With r2SCAN + SOC, we obtain for valence-band holes in InGeTe3 (space group R-3, rhombohedral) (remark: The undoped crystal's own electrons and holes change the coefficient by 10 μV/K or more up to 10¹⁹ per cm³ at 900 K, and the second set's often at heavier doping and lower temperature too. Those values hang on the gap, and on giving electrons and holes the same relaxation time. r2SCAN usually makes a gap too narrow. HSE06 gives these bands a gap of 0.95 eV) a Seebeck coefficient α for a doping density of 1e+18/cm³ at 900 K of 19 μV K⁻¹, a Seebeck coefficient α for a doping density of 1e+19/cm³ at 900 K of 429 μV K⁻¹, a Seebeck coefficient α for a doping density of 1e+20/cm³ at 900 K of 288 μV K⁻¹ and a Seebeck coefficient α for a doping density of 1e+21/cm³ at 900 K of 122 μV K⁻¹. With r2SCAN+U, we obtain for LiFeAs2O7 (space group C2, monoclinic) a nearest-neighbour bond length d(As–O) of 1.66 Å, a nearest-neighbour bond length d(Fe–O) of 1.95 Å and a nearest-neighbour bond length d(Li–O) of 2.05 Å. Calculations on Al2GeTe4 (space group I-4, tetragonal) with r2SCAN and r2SCAN+rVV10 (remark: signs depend on the cell's orientation) yield a 51 component of the linear electro-optic tensor r of -1.67 pm/V, a 41 component of the linear electro-optic tensor r of -1.35 pm/V, a 13 component of the linear electro-optic tensor r of -1.03 pm/V and a 63 component of the linear electro-optic tensor r of 0.62 pm/V. Calculations on CsBi2Br7 (space group P-1, triclinic) with r2SCAN+rVV10 and r2SCAN yield an average ħω_LO of 17 meV.